First-principles data

r2SCAN + T-matrix run on cubic indium(III) arsenide (F-43m), substitutional Bi on the As site, charge-neutral (remark: not checked against measurements; the host's gap nearly or wholly closes in this functional) finished: lowest phonon scattering resonance frequency (sharp or broad) from phase-shift analysis = 1.2 THz
r2SCAN + T-matrix run on 4H-silicon carbide (P6_3mc), substitutional Sb on the C site, 4H polytype, +1 charge state at the carbon h site (remark: not checked against measurements; the defect's scattering is probably a little low; a charged defect's resonance can depend on the cell's size) finished: lowest phonon scattering resonance frequency (sharp or broad) from phase-shift analysis = 4.2 THz
PBEsol (partly with r2SCAN force constants) + T-matrix run on wurtzite AlN (P63mc), interstitial Mg, charge +2 (remark: not checked against measurements; the defect's scattering is probably a little low; a charged defect's resonance can depend on the cell's size) finished: lowest phonon scattering resonance frequency (sharp or broad) from phase-shift analysis = 5.5 THz